Within r2SCAN, the (100) facet of AgHg₂AlS₄ [I-42m, No. 121] (14.4-Å-thick slab) is found to have an IP of 6.5 eV.
Within LDA, a sheet of PbO [P6₃mc, No. 186] (1 monolayer) is found to have an IP of 4.9 eV.